Formula, Symmetry, Method, Result
CuAs4S3Cl, Pbcm, r2SCAN + spin-orbit coupling, valence-band spin splitting 0.00 meV; α (VB spin splitting) 0.00 eV Å; SOC-induced conduction-band spin splitting 0.00 meV; CB spin-splitting coefficient α 0.00 eV Å
C6H2KN3O7, P2_1/m, r2SCAN+rVV10, energy offset between the first and second valence bands 0.00 eV
Ni2Pt, Pnma, DFT (r2SCAN), Pt magnetic moment 0.27 Bohr magnetons
Ti2Nb4Si3C3, C2/c, DFT (r2SCAN), electric field gradient V_zz at Ti -0.40 ×10²¹ V/m²; quadrupole asymmetry parameter for titanium 0.27; Ti quadrupolar coupling constant C_Q (absolute value) 2.40 MHz; highest Ti NQR frequency 0.510 MHz
GaAl5, P-3m1, DFT (r2SCAN), partial DOS of Ga 4s states at E_F per eV and Ga atom 0.14; partial DOS of Ga 4p states at E_F per eV and Ga atom 0.23; partial DOS of Al 3p states at E_F per eV and Al atom 0.24
FrMg4P3, P4/mmm, r2SCAN+rVV10, energy offset between the first and second valence bands 0.09 eV
Rb2(N3)Br, P4/mbm, r2SCAN+rVV10, N–N nearest-neighbor distance 1.18 Å; nearest-neighbour Rb–N distance 3.03 Å; nearest-neighbour Rb–Br distance 3.56 Å
Hf2Nb2Rh, I4/mmm, DFT (r2SCAN), C_abs/V of a small sphere in water (400–700 nm) 13 μm²/μm³; C_abs/V of a small sphere in water (700–1350 nm) 4.2 μm²/μm³